Computed values

| Formula | System | Theory | Remark | Thermodynamic threshold energy at 0 K [eV] |
|---|---|---|---|---|
| the gas-phase dissociative ionization e⁻ + CH3CHFCH3 → iPr + F⁺ + 2 e⁻ | parent molecule: 2-fluoropropane | r2SCAN-D4//ωB97X-D3(BJ) | - | 22.23 |
| the gas-phase dissociative ionization e⁻ + Pt(acac) → Pt⁺ + acac + 2 e⁻ | acac: acetylacetonato | r2SCAN-D4//ωB97X-D3(BJ) | not checked against measurements; includes a large, rough spin-orbit shift | 12.30 |
| PtBr(CO)₂⁻ + Br dissociation channel of electron attachment to an isolated PtBr₂(CO)₂ molecule | - | PBE0-D3(BJ)//ωB97X-D3(BJ) | not checked against measurements | -0.29 |
| dissociative (e,2e) reaction of gas-phase TaCl₂Br₂ leading to neutral TaCl₂Br and the Br⁺ ion | - | CCSD(T)//ωB97X-D3(BJ) | not checked against measurements; a ground state's spin is unsure | 15.42 |
| the gas-phase ion-pair formation e⁻ + SiBr(OMe)3 → Si(OMe)3⁺ + Br⁻ + e⁻ | - | B2GP-PLYP-D3(BJ)//ωB97X-D3(BJ) | not checked against measurements | 7.13 |
| gas-phase dissociative ionization e⁻ + BMe(NH2) → BMe⁺ + NH2 + 2 e⁻ | - | PBE0-D3(BJ)//ωB97X-D3(BJ) | not checked against measurements | 13.35 |
| reaction La(OH)₃(g) + e⁻ → La(OH)₂(g) + OH⁺(g) + 2e⁻ | - | CCSD(T)//ωB97X-D3(BJ) | not checked against measurements | 18.13 |
| the gas-phase dissociative electron attachment e⁻ + GaMe2F → GaMeF⁻ + CH3 | - | B2GP-PLYP-D3(BJ)//ωB97X-D3(BJ) | not checked against measurements | 1.58 |
| gas-phase dissociative ionization e⁻ + GaMe(tBu) → Ga(tBu)⁺ + CH3 + 2 e⁻ | - | ωB97M-V//ωB97X-D3(BJ) | not checked against measurements | 8.24 |
| the gas-phase dissociative ionization e⁻ + WFCl → WCl⁺ + F + 2 e⁻ | - | CCSD(T)//ωB97X-D3(BJ) | not checked against measurements; a ground state's spin is unsure | 13.93 |
| the gas-phase dissociative electron attachment e⁻ + TiCl2(OMe)2 → TiCl(OMe)2 + Cl⁻ | - | PBE0-D3(BJ)//ωB97X-D3(BJ) | not checked against measurements | 0.58 |
| gas-phase dissociative ionization e⁻ + SnMe → Sn⁺ + CH3 + 2 e⁻ | - | B2GP-PLYP-D3(BJ)//ωB97X-D3(BJ) | not checked against measurements | 9.27 |
| dissociative electron capture by gaseous SiH₂(OH)₂ to give SiH(OH)₂ + H⁻ | - | CCSD(T)//ωB97X-D3(BJ) | not checked against measurements | 3.33 |
| gas-phase dissociative ionization e⁻ + ReO(NMe2) → Re(NMe2) + O⁺ + 2 e⁻ | - | PBE0-D3(BJ)//ωB97X-D3(BJ) | not checked against measurements | 20.71 |
| gas-phase dissociative ionization e⁻ + AlMe2(SiMe3) → AlMe2 + SiMe3⁺ + 2 e⁻ | - | r2SCAN-D4//ωB97X-D3(BJ) | not checked against measurements | 8.99 |
| gas-phase dissociative electron attachment e⁻ + SiCpMe3 → SiCpMe2 + CH3⁻ | - | B2GP-PLYP-D3(BJ)//ωB97X-D3(BJ) | not checked against measurements | 3.89 |
| the gas-phase dissociative electron attachment e⁻ + PdBr → Pd⁻ + Br | - | ωB97M-V//ωB97X-D3(BJ) | not checked against measurements; includes a large, rough spin-orbit shift | 2.07 |
| electron-impact cracking of C₂F₅Cl gas to C₂F₅⁺ + Cl + 2e⁻ | parent molecule: chloropentafluoroethane | PBE0-D3(BJ)//ωB97X-D3(BJ) | - | 12.81 |
| gas-phase dissociative electron attachment e⁻ + TiCl(NMe2)2 → Ti(NMe2)2⁻ + Cl | - | ωB97M-V//ωB97X-D3(BJ) | not checked against measurements | 4.75 |
| reaction Si(SiH₃)₂(g) + e⁻ → Si(SiH₃)(g) + SiH₃⁺(g) + 2e⁻ | - | B2GP-PLYP-D3(BJ)//ωB97X-D3(BJ) | not checked against measurements | 10.66 |
| dissociative electron attachment to gas-phase TaCl₄(OAc) producing TaCl₄⁻ and OAc | - | B2GP-PLYP-D3(BJ)//ωB97X-D3(BJ) | not checked against measurements; a ground state's spin is unsure | 2.71 |
| gas-phase dissociative electron attachment e⁻ + SiH2(OEt)2 → SiH2(OEt) + OEt⁻ | - | ωB97M-V//ωB97X-D3(BJ) | not checked against measurements | 3.46 |
| gas-phase dissociative electron attachment e⁻ + MnMe(CO)2 → Mn(CO)2 + CH3⁻ | - | CCSD(T)//ωB97X-D3(BJ) | not checked against measurements; a large triples correction; spin-contaminated | 2.18 |
| the gas-phase ion-pair formation e⁻ + SiF(OH)2 → Si(OH)2⁺ + F⁻ + e⁻ | - | r2SCAN-D4//ωB97X-D3(BJ) | not checked against measurements | 10.32 |